Computed values

According to DFT-r2SCAN, As₃Cd₂KMg₂ in P4̄m2, no. 115 has a static permittivity of 19.3. According to DFT-r2SCAN, CoH₆Na₃ in R3̄, no. 148 has a static permittivity of 8.6.